Computed values

| formula | space group | system | functional | remark | result |
|---|---|---|---|---|---|
| interstitial H near the interface of HfO2 on Ga-terminated GaAs(001) | - | 0.1 Å into the GaAs from interface 2, the lower cation-terminated (001) face of GaAs against HfO2, bonded to 1 O at charge +1, bonded to 1 Ga + 1 Hf at charge -1 | HSE | one site in one model; the H stays a proton, with its electrons on the stack's own atoms; this method missed its lab check | U_eff = E(q+1) + E(q−1) − 2E(q) at q = 0 -0.28 eV |
| gaseous GeMe2(tBu) | - | name: (tert-butyl)dimethylgermanium | binary-encounter-Bethe (BEB) theory on G0W0 levels//ωB97X-D3(BJ) | not checked against measurements | electron energy at the peak of the ionisation cross section 68 eV |
| TiSi2O6 glass | - | one CO2 molecule, at one cell's bottleneck, in a ring of 3 Ti, 3 Si and 6 O atoms, centred 2.28 Å from the nearest atom of the undisturbed glass, closest contact O to O 2.58 Å | r2SCAN+rVV10 | a learned potential made the glass; for the intact gas, which may also react with the glass | distance covered in the barrier-crossing hop 2.6 Å; max net atomic shift over the hop (glass atoms only) 0.4 Å; migration energy E_m for that individual jump from its shallower side, computed with coarser settings 0.12 eV; diffusion barrier of that individual hop from its more stable site, with coarser settings 0.48 eV |
| AlP cluster model Al(OH)2(H2O)-PH2 in the intermediate state of its Al–P bond-breaking reaction with OH⁻ in water | - | 3 further explicit waters, etchant at 1 mol/L, hydrolysis; at this point: with the bond broken and no new group other than water on the metal | ωB97M-V/SMD//B3LYP-D4 | - | partial charge on the central Al from IAO population analysis 1.54 e; q_IAO(leaving P) -0.64 e |
| In2O3 in the amorphous phase | - | O atom (bonded to 4 In; 2.93 Å from the defect) at an O vacancy with one H 2.6 Å away (charge -1; as H on metal; the missing O was bonded to 4 In; the metals nearest to the vacant site are In at 1.8 Å, In at 2.1 Å, In at 2.3 Å, In at 3.0 Å and In at 3.9 Å) | HSE06 on r2SCAN geometries | such values missed their lab check; a learned potential made the glass; it may ionize in a larger cell; metals trap two of the electrons, and in HSE06 such forms are almost never as stable as charge +1 | ¹⁷O quadrupolar coupling constant C_Q 3.34 MHz |
| HfSiO4 | I41/amd | N on O's site next to Ti on Hf's site, charge -1, atom: Hf with 7 O at 2.10 to 2.30 Å and 1 N at 2.25 Å, 2.2 Å from the defect | HSE06 ΔSCF on r2SCAN geometries | such values missed their lab check, which had only other elements; the frozen core may make Hf's shifts 10 to 20% too large | Hf 4f XPS chemical shift relative to the defect-free host -0.62 eV |
| GeSe2 glass | - | reaction Ge-Se + HCl → Ge-Cl + H-Se of one molecule with one Ge-Se bond, at one 2.38 Å bond picked as typical, with the attacked Ge bonded to 4 Se, and the leaving Se to 2 Ge at an angle of 80° to the bond | r2SCAN+rVV10 | barely checked against measurements; a learned potential made the glass; probably about 0.2 eV too low, to judge by coupled cluster on molecules; the highest of 2 saddles | reaction barrier measured from the free molecule and the empty glass 0.79 eV; ΔE‡ relative to the molecule's lowest minimum beside the bond 1.21 eV |
| tetragonal SrTiO3 | I4/mcm | Zn on Ti's site, net spin 0 μB at charge 0 and 1 μB at charge -1 | HISS | one charge is never the lowest (negative U); depends on the cell's size; may include a distortion of the host itself; from an extrapolated curve; such values missed their lab check | Franck–Condon shift d_FC in charge state 0, from the geometry of charge state -1 4.26 eV; Franck–Condon shift d_FC in charge state -1, from the geometry of charge state 0 4.60 eV |
| TiAl | P4/mmm | cleavage on the (101) plane, L10 structure, cut between atomic planes 1.42 Å apart, with Ti and Al outermost on both sides | RPBE on rescaled r2SCAN geometries | not checked against measurements; may be of another magnetic state | work of cleavage into two relaxed (1×1) surfaces 3.77 J/m2; ideal work of separation W_sep to create two unrelaxed surfaces 3.84 J/m2; rigid-block cohesive strength estimated at the separation of maximum traction in r2SCAN 22.5 GPa |
| an extra Co atom in amorphous Nb2O5 | - | charge 0, mean over cells | DD-PBE0 on r2SCAN geometries | not checked against measurements; a learned potential made the glass; charge or spin leaves the guest in some cells; an electronic state is unsure | migration energy barrier to a distance of 10 Å, referenced to the lowest site 0.88 eV |
| the reaction AlHCl2* → AlHCl* + Cl* on Co(0001) | - | - | harmonic transition-state theory on r2SCAN+rVV10//rev-vdW-DF2 | the same calculation in rev-vdW-DF2 missed its lab check on barriers; a bond is so stretched that an adsorbate may be little more than its pieces; the saddle has no imaginary mode on a rigid slab | log10 k_fwd (s⁻¹) at 200 °C 11.6; log10 k_fwd (s⁻¹) at 300 °C 11.7; log10 k_fwd (s⁻¹) at 400 °C 11.8 |
| sinoite (Si2N2O) | - | carbon–aluminum defect pair (C(N)–Al(Si)), charge 0, atom: C with 2 Si at 1.82 Å and 1 Al at 1.96 Å, part of the defect | r²SCAN | - | QTAIM atomic charge of C in the ground state -1.76 e |
| gaseous Cu(NH2)2I | - | - | ωB97X-D3(BJ) | spin-contaminated | magnitude of the dipole moment 1.75 D |
| interstitial oxygen in amorphous indium gallium zinc oxide (In:Ga:Zn = 2:1:2) | - | at a site where it rests at charge 0 as a peroxide ion, with O bonded to Ga at 1.93 Å, In at 2.32 Å, In at 2.50 Å, and O bonded to Ga at 1.99 Å, Zn at 2.05 Å, Fermi level at the conduction band minimum, against ½O2 | r²SCAN | a learned potential made the glass; not checked against measurements, and a related check on crystals missed; one site in one model; includes a lasting rearrangement of the glass | charged-state formation energy (q = -2) -0.40 eV |
| clean (10-10) facet of AlN | - | ordered monolayer of the carboxylic acid C8H8O2 (R-COOH → RCOO* + H*, R = benzyl, H* on a surface anion), 2.59 molecules per nm², 2 per cell | rev-vdW-DF2 | this kind of calculation missed its lab check; such changes were mostly too negative | work function change upon coating (vacuum level shift, no band bending) -1.42 eV |
| low-density a-SiO2 | - | reaction Si-O + NH3 → Si-NH2 + H-O of one molecule with one Si-O bond, at one 1.63 Å bond picked for a low transition state, with the attacked Si bonded to 4 O, and the leaving O to 2 Si at an angle of 125° to the bond | r2SCAN on r2SCAN+rVV10 geometries | the same calculation in r2SCAN+rVV10 missed its lab check on reaction energies; the glass is a bond-switching model | E(product) − E(empty glass) − E(free molecule) 0.39 eV |